Computed values

DFT (PBEsol) gives germanium incorporated on the indium sublattice in In2Ir2Sr (space group I4/mmm) (1 in every 10 substituted) a substitution energy of -0.47 eV.